Relaxed structures from a DFT study of MgCp2 adsorbed on amorphous HfO2 with 6.7 OH per nm²

They can include metastable forms and reference structures, such as a clean host or a free molecule. Learned potentials proposed many of the starting structures, and made any amorphous part.

A slab (C10H24Hf28MgO63), relaxed in r2SCAN+rVV10 with the first 49 atoms held:
126
Lattice="11.0452 0 0 -0.3012 10.8186 0 0 0 34" pbc="T T F"
H 3.936 6.808 5
O 4.146 7.473 5.655
H 0.503 1.544 6.021
H 2.618 3.776 6.006
O 1.034 0.885 6.479
O 1.971 3.436 6.627
H 6.892 8.544 6.691
O 1.544 9.102 6.869
O 9.528 8.735 7.066
Hf 3.057 7.979 7.209
H 4.377 10.627 7.22
O 2.018 6.307 7.3
O 4.565 9.685 7.311
O 6.901 8.257 7.61
Hf -0.088 9.996 7.559
O 10.165 4.413 7.75
Hf 2.333 1.742 7.914
O 4.261 1.958 7.916
Hf 1.026 4.792 7.981
H 6.879 6.044 7.958
O 9.872 0.572 8.287
O 6.962 5.309 8.578
O 7.571 2.533 8.751
Hf 8.725 8.243 8.782
O 1.72 0.124 8.932
Hf 5.617 9.168 9.042
O 1.548 3.061 9.13
Hf 8.717 4.309 9.109
O 3.958 7.954 9.117
Hf 5.618 2.347 9.356
O 9.403 6.454 9.389
O 10.53 9.066 9.431
O 5.564 0.263 9.567
Hf 8.797 1.012 9.78
O 7.66 9.826 9.836
O 0.983 5.385 9.872
O 5.046 4.194 9.951
O 6.887 7.56 9.973
O 9.74 2.813 10.215
Hf 6.206 5.764 10.69
O 1.466 8.172 10.661
Hf 0.733 10.249 10.7
Hf -0.152 6.857 10.828
Hf 0.517 3.438 10.92
O 7.726 4.499 10.956
O 4.279 2.079 11.061
O 6.846 1.814 11.203
Hf 3.387 7.977 11.179
O 5.192 9.052 11.168
O 9.956 0.169 11.264
O 0.982 1.48 11.34
O 4.18 6.119 11.336
O 2.791 10.184 11.546
Hf 5.158 0.301 11.636
O 10.293 5.042 11.591
Hf 4.031 3.989 11.793
O 9.407 8.104 11.805
Hf 7.388 8.689 11.753
O 2.081 3.911 12.145
O 6.775 6.871 12.47
O 6.705 10.456 12.486
Hf 7.483 3.135 12.594
O 5.793 4.288 12.602
O 0.448 9.911 12.729
O 0.406 6.869 12.913
Hf 10.783 1.064 12.987
O -0.073 3.158 13.209
O 3.015 8.119 13.245
O 8.857 1.738 13.274
O 4.448 0.113 13.529
Hf 10.25 5.155 13.576
O 8.294 4.714 13.792
Hf 10.165 8.608 13.755
Hf 2.251 10.091 13.758
H 5.755 4.967 13.867
O 7.915 8.745 13.885
O 6.538 1.874 14.027
O 3.201 5.23 14.007
Hf 7.894 0.153 14.142
O 1.559 1.232 14.063
O 3.891 2.877 14.12
Hf 1.852 3.329 14.132
Hf 7.47 6.632 14.37
Hf 1.934 6.811 14.385
O 9.607 10.521 14.385
O 9.497 6.842 14.604
O 0.764 5.044 14.819
O 5.839 5.412 14.797
O 0.99 8.634 14.859
Hf 4.894 1.396 15.038
O 6.527 0.016 15.733
O 3.096 10.758 15.697
Hf 4.191 4.701 15.772
O 6.848 7.522 16.141
O 2.419 3.53 16.192
O 3.018 6.494 16.169
H 5.997 10.046 16.243
H 7.308 8.358 16.272
H 2.798 0.038 16.443
O 5.102 2.882 16.486
H 8.14 3.016 16.474
H 9.112 5.505 16.588
H 1.736 3.992 16.693
H 3.164 6.97 16.995
H 5.886 3.035 17.06
C 8 3.715 17.291
C 8.473 5.03 17.321
H 4.37 9.58 17.396
O 4.985 5.409 17.522
H 5.474 4.739 18.045
Mg 6.184 6.94 17.961
C 4.879 9.085 18.214
H 6.899 10.053 18.285
C 7.295 3.469 18.499
C 8.07 5.62 18.552
C 6.204 9.316 18.666
H 6.88 2.522 18.824
H 8.47 6.54 18.966
H 3.284 7.737 19.002
C 4.301 8.106 19.051
C 7.348 4.641 19.28
C 6.434 8.477 19.782
C 5.259 7.726 20.018
H 6.964 4.751 20.285
H 7.337 8.443 20.373
H 5.11 7.011 20.813

A slab (C10H24Hf28MgO63), relaxed in r2SCAN+rVV10 with the first 49 atoms held:
126
Lattice="11.0452 0 0 -0.3012 10.8186 0 0 0 34" pbc="T T F"
H 3.936 6.808 5
O 4.146 7.473 5.655
H 0.503 1.544 6.021
H 2.618 3.776 6.006
O 1.034 0.885 6.479
O 1.971 3.436 6.627
H 6.892 8.544 6.691
O 1.544 9.102 6.869
O 9.528 8.735 7.066
Hf 3.057 7.979 7.209
H 4.377 10.627 7.22
O 2.018 6.307 7.3
O 4.565 9.685 7.311
O 6.901 8.257 7.61
Hf -0.088 9.996 7.559
O 10.165 4.413 7.75
Hf 2.333 1.742 7.914
O 4.261 1.958 7.916
Hf 1.026 4.792 7.981
H 6.879 6.044 7.958
O 9.872 0.572 8.287
O 6.962 5.309 8.578
O 7.571 2.533 8.751
Hf 8.725 8.243 8.782
O 1.72 0.124 8.932
Hf 5.617 9.168 9.042
O 1.548 3.061 9.13
Hf 8.717 4.309 9.109
O 3.958 7.954 9.117
Hf 5.618 2.347 9.356
O 9.403 6.454 9.389
O 10.53 9.066 9.431
O 5.564 0.263 9.567
Hf 8.797 1.012 9.78
O 7.66 9.826 9.836
O 0.983 5.385 9.872
O 5.046 4.194 9.951
O 6.887 7.56 9.973
O 9.74 2.813 10.215
Hf 6.206 5.764 10.69
O 1.466 8.172 10.661
Hf 0.733 10.249 10.7
Hf -0.152 6.857 10.828
Hf 0.517 3.438 10.92
O 7.726 4.499 10.956
O 4.279 2.079 11.061
O 6.846 1.814 11.203
Hf 3.387 7.977 11.179
O 5.192 9.052 11.168
O 9.956 0.169 11.264
O 0.982 1.48 11.34
O 4.18 6.118 11.336
O 2.792 10.183 11.546
Hf 5.157 0.3 11.637
O 10.294 5.042 11.591
Hf 4.031 3.99 11.791
O 9.408 8.103 11.805
Hf 7.388 8.689 11.753
O 2.081 3.908 12.146
O 6.773 6.871 12.469
O 6.705 10.455 12.487
Hf 7.482 3.134 12.595
O 5.792 4.286 12.603
O 0.449 9.91 12.729
O 0.408 6.868 12.912
Hf 10.783 1.063 12.987
O -0.073 3.157 13.21
O 3.016 8.118 13.245
O 8.858 1.736 13.274
O 4.447 0.115 13.529
Hf 10.252 5.153 13.576
O 8.295 4.714 13.789
Hf 10.166 8.606 13.755
Hf 2.252 10.09 13.759
H 5.754 4.967 13.868
O 7.915 8.743 13.885
O 6.538 1.872 14.029
O 3.202 5.227 14.006
Hf 7.896 0.152 14.142
O 1.561 1.231 14.064
O 3.891 2.876 14.13
Hf 1.853 3.327 14.134
Hf 7.472 6.629 14.368
Hf 1.936 6.81 14.385
O 9.608 10.52 14.386
O 9.499 6.84 14.603
O 0.765 5.044 14.819
O 5.84 5.41 14.799
O 0.991 8.632 14.859
Hf 4.896 1.391 15.042
O 6.532 0.015 15.736
O 3.101 10.75 15.699
Hf 4.193 4.695 15.772
O 6.864 7.51 16.146
O 2.416 3.533 16.196
O 3.022 6.492 16.169
H 7.326 8.342 16.285
H 6.01 10.046 16.252
H 2.804 0.025 16.447
O 5.099 2.877 16.492
H 8.114 2.952 16.48
H 9.116 5.43 16.555
H 1.733 3.998 16.693
H 3.165 6.966 16.995
H 5.885 3.027 17.063
C 7.989 3.663 17.289
C 8.478 4.972 17.299
H 4.429 9.597 17.438
O 4.989 5.402 17.524
H 5.467 4.727 18.05
Mg 6.212 6.917 17.965
C 4.945 9.088 18.242
H 6.978 10.028 18.292
C 7.291 3.44 18.506
C 8.095 5.58 18.526
C 6.279 9.298 18.678
H 6.865 2.502 18.845
H 8.511 6.5 18.925
H 3.344 7.752 19.038
C 4.365 8.109 19.078
C 7.366 4.62 19.272
C 6.513 8.446 19.784
C 5.331 7.709 20.03
H 6.993 4.746 20.28
H 7.424 8.395 20.362
H 5.183 6.99 20.822
